compound; space group; case; theory; remark; result
amorphous In-Ga-Zn oxide (In:Ga:Zn = 3:2:1); -; "O atom (bonded to 2 In and 1 Ga; 2.96 Å from the defect) at an O vacancy (charge 0; the missing O was bonded to 2 In, 1 Ga and 1 Zn; nearest metals Zn at 1.7 Å, Ga at 1.7 Å, In at 2.6 Å, In at 3.0 Å and In at 3.7 Å)"; HSE06 on r2SCAN geometries; "such values missed their lab check; a learned potential made the glass"; ¹⁷O quadrupole coupling constant (C_Q) 4.91 MHz
gaseous AsCl2(NEtMe); -; name: dichloro(ethylmethylamino)arsine; r2SCAN-D4//ωB97X-D3(BJ); not checked against measurements; "vertical ionisation energy (VIE) 8.77 eV; EA_adiab 1.40 eV; vertical detachment energy of the anion 2.96 eV"
polar orthorhombic ZrO2 (space group 29) with a cation-site Ce fraction of 6.25%; -; (111) thin film under +2% biaxial strain, one quasirandom Zr30Ce2O64 supercell; r2SCAN+rVV10; -; "average effective coordination number of Ce 6.6; average bond length of Ce 2.276 Å; average effective coordination number of Zr 6.6; average bond length of Zr 2.156 Å; average effective coordination number of O 3.3; average bond length of O 2.162 Å"
amorphous InGaZnO4 with a low mass density of 4.75 g cm⁻³; -; "Zn atom (bonded to 4 O; 2.41 Å from the defect) at interstitial H (charge -1; as a hydroxyl; nearest metals Ga at 2.3 Å, Zn at 2.4 Å, In at 2.6 Å, Zn at 2.9 Å and In at 3.0 Å)"; r²SCAN; "such values missed their lab check; a learned potential made the glass; metals trap two of the electrons, and in HSE06 such forms are almost never as stable as charge +1"; "⁶⁷Zn quadrupole coupling C_Q (eQV_zz/h) -23.4 MHz; asymmetry parameter of the nuclear quadrupole interaction 0.18"
β-silicon nitride; -; Mn(Si); r²SCAN; -; "distance between Mn and its nearest neighbor N in the +1 charge state 1.76 Å; Δr(Mn) from the lattice site, q = +1 0.04 Å; distance between Mn and its nearest neighbor N in the 0 charge state 1.81 Å; Δr(Mn) from the lattice site, q = 0 0.08 Å; distance between Mn and its nearest neighbor N in the -1 charge state 1.86 Å; Δr(Mn) from the lattice site, q = -1 0.03 Å"
AlN (aluminum nitride); -; Sb(Al); HSE06; "a charge may not be stable; the host's gap may be too narrow"; "charge-state transition level (0/-) referenced to the VBM 4.76 eV; charge-state transition level (0/-) under the CBM 0.84 eV; charge-state transition level (-/2-) referenced to the VBM 4.80 eV; charge-state transition level (-/2-) under the CBM 0.79 eV"
Cu occupying Mo sites at a symmetric tilt boundary in C11b MoSi2 (boundary plane (112), tilt axis [1-10]); -; 1.22 at/nm² of solute; RPBE; not checked against measurements; segregation energy from the same sort of site in bulk MoSi2 (negative if bound) at the most stable site -0.49 eV
gaseous Nb(OEt)5; -; name: pentaethoxoniobium; B2GP-PLYP-D3(BJ)//ωB97X-D3(BJ); not checked against measurements; "vertical ionisation energy (VIE) 9.49 eV; adiabatic ionisation energy 8.00 eV; EA_adiab 0.43 eV; vertical detachment energy of the anion 1.05 eV"
Si(111) whose top-layer Si atoms each carry one F; -; etch step ClF3(g) → ClF (near the surface, with no covalent bond to it) + 2 F (together on the site's own Si), with the surface's Si-Si (the named bond) parted (the first reaction of ClF3 near the Si-Si back bond of (*Si)3SiF), 1.15 nm² supercell; rev-vdW-DF2//r2SCAN+rVV10; "r2SCAN+rVV10 missed its lab check on barriers; a structure isn't fully relaxed; another bond may react more easily"; "activation energy from the adsorbed state 0.12 eV; transition state energy with respect to the separated reactants -0.07 eV; reverse activation barrier, E_a,rev 3.77 eV; effective barrier, defined as the largest rise from any state to a later state 0.12 eV"
free-standing (100) slab of monoclinic (P21/c) HfO2 with 6 cation layers; -; NH groups replacing surface oxygen one for one, 1 per 27 Å² on each face; one-shot HSE06 on r2SCAN+rVV10 orbitals and geometries; not checked against measurements; "surface formation energy (mean of both faces, relative to the crystal and free NH3 and H2O at 0 K) 2.41 J/m^2; energy with respect to the bulk monoclinic (P21/c) phase and isolated NH3 and H2O molecules at 0 K 681.5 meV per cation; energy of reaction of the bare film with NH3 to release H2O, per O replaced by NH (exothermic if negative) 0.989 eV"
aqueous cleavage of the Si-Si bond of SiH-Si across the dimer of a nine-atom cage cut from Si(100) and capped with H (a cluster model of silicon) by HF; -; reactants plus 3 explicit H2O, etchant conc. 1 M, direct non-adduct route; ωB97M-V/SMD//B3LYP-D4; "this method missed its lab check; no saddle was found, so a constrained structure stands in for it"; Gibbs energy of the first transition state relative to the separated reactants (Si-F forms, Si-Si breaks and 2 H transfers, 25 °C) 94.6 kJ/mol
MgPd5P; P4/mmm; r2SCAN structure; HSE06; -; v_F (Fermi-surface average) 7.73 ×10⁵ m/s
Ge (germanium); -; F(i), under the most favourable growth conditions for the dopant, Δμ_F = -3.29 eV relative to the elemental phase; r2SCAN with HSE06 band edges; "an unsure finite-size correction; a lower state may be missing; not checked against measurements"; "energy of formation for net charge +1 with the electron chemical potential at the VBM 1.64 eV; energy of formation for net charge -1 with the electron chemical potential at the VBM 1.67 eV; midgap formation energy 1.29 eV"
bare, unpassivated (0001) surface of the α polymorph of Al2O3; -; "surface Al atom (bonded to 3 O, and to N of the adsorbate; 0.3 Å above the adsorbate-free surface's top heavy atom; one of 2 alike) beside intact adsorbed ZrCp(NMe2)3, adsorption density 0.73 nm⁻²"; PBEsol ΔSCF on r2SCAN+rVV10 geometries; "its lab check passed, but had no case like this; partly dissociated, with a bond stretched by over 18%; at best metastable, as a reacted form is lower"; Al 2p3/2 binding energy shift relative to the substrate peak -0.53 eV
TiN(001)/monoclinic HfO2(010)/TiN(001) capacitor; -; "O atom (bonded to 3 Hf at 2.04 to 2.16 Å; 3.1 Å from the defect's centre; 4.4 Å into the monoclinic HfO2(010) from the electrode's outer plane) at N on O's site (2.1 Å into the monoclinic HfO2(010) from the electrode's outer plane) in a stack"; r2SCAN ΔSCF; "atoms' shifts narrowly missed their lab check; one small model of the interface; the stack has a lower, rebuilt form; includes a wider rearrangement of the stack; atoms move off their sites"; change in the same atom's O 1s binding energy on introducing the defect 0.98 eV
α-cristobalite SiO2(101) surface with 4.9 single silanol groups per nm²; -; "C atom (in C4H9AlO; bonded to 3 H and C; one of 2 alike) of the adsorbed product of the step O-AlMe(OiPr)* + H → O-Al(OiPr)(CH2)* + H2 (earlier: AlMe2(OiPr) monomer binds at O-H and loses Me as CH4), adsorption density 0.61 nm⁻²"; PBEsol ΔSCF on r2SCAN+rVV10 geometries; "not checked against measurements; the product may have lower forms"; chemical shift of the C 1s binding energy against C with 3 H and one C as neighbours in the free AlMe2(OiPr) molecule -0.44 eV